Computed values

crystal; case; method; remark; initial-state ΔBE(In 1s) vs. the In mean in the defect-free film [eV]; defect-induced initial-state shift in the In 1s binding energy of the same atom [eV]
InGaZnO4 in the amorphous phase; "In atom (neighbours O at 2.02, 2.05, 2.12 and 2.22 Å; nearest metal Zn at 3.28 Å; 3.05 Å from the defect) at an O vacancy (charge +2; the missing O was bonded to 3 In and 1 Ga; nearest metals In at 2.1 Å, Ga at 2.3 Å, In at 2.5 Å, In at 3.0 Å and Ga at 3.3 Å)"; DFT-r2SCAN; "not checked against measurements; a learned potential made the glass; includes a lasting rearrangement of the glass; without the cell's charged background, about 0.2 eV higher per unit of positive charge; with the core hole its sign may differ"; 0.52; 0.63
In2O3 in the amorphous phase; "In atom (bonded to 6 O; 3.94 Å from the defect) at an O vacancy (charge 0; the missing O was bonded to 4 In; nearest metals In at 1.8 Å, In at 2.0 Å, In at 2.6 Å, In at 3.0 Å and In at 3.7 Å)"; DFT-r2SCAN; "not checked against measurements; a learned potential made the glass; it may ionize in a larger cell; with the core hole its sign may differ"; 0.13; 0.11